1. bare W(110), full inhibitor layer of (diethylamino)trimethylsilane (bound by SiMe3(NEt2) → SiC7H18N* + ½ H2), 1.48 nm² cell, 2.0 molecules per nm²: rev-vdW-DF2//r2SCAN+rVV10 (remark: r2SCAN+rVV10 missed its lab check on layers' densities and losses) average energy change of the reaction per molecule -1.09 eV, ΔE_rxn for re-adsorbing the most weakly bound molecule -1.00 eV
2. amorphous SiO2 with 4.1 OH/nm², full inhibitor layer of (3-aminopropyl)triethoxysilane (bound by APTES + H* → SiC7H18NO2* + C2H6O), surface cell area 1.45 nm², 1.4 molecules nm⁻²: rev-vdW-DF2//r2SCAN+rVV10 (remark: r2SCAN+rVV10 missed its lab check on layers' densities and losses; one patch of a glass that a learned potential made; the slab has a lower form) average energy change of the reaction per molecule -1.26 eV, ΔE_rxn for re-adsorbing the most weakly bound molecule -1.23 eV